Simulation summary

crystal, case, method, remark, "Cl 2p3/2 core ionization energy (relative to the vacuum level of the surface with no adsorbate, calibrated using one experimental peak) [eV]"
monoclinic HfO2(001) hydroxylated to 7.6 bridged OH groups/nm², "Cl atom (bonded to Mo) of intact adsorbed MoO2Cl2, adsorbed at an areal density of 0.95/nm²", PBEsol ΔSCF on r²SCAN+rVV10 geometries, "its lab check passed, but had no case like this", 204.27
clean Si(100)-p(2×2) surface with asymmetric dimers, "Cl atom (in ClMoO2; bonded to Mo) of reacted MoO2Cl2 (split into ClMoO2 (on Si) and Cl (on Si)), adsorbed at an areal density of 0.85/nm²", PBEsol ΔSCF on r²SCAN+rVV10 geometries, "its lab check passed, but had no case like this; other products may be lower", 203.84